[DFT (PBE)] HfZr3CN3 [#47], neutral Hf-on-Zr antisite defect (Hf(Zr)) (site 1 of 2), 32-atom cell: average DOS within approximately ±0.4 eV of the Fermi level = 0.292 states/eV per atom